DFT results

formula	symmetry	method	mean LO phonon frequency ωLO [meV]
tetragonal PbTiO3	P4mm	r2SCAN	65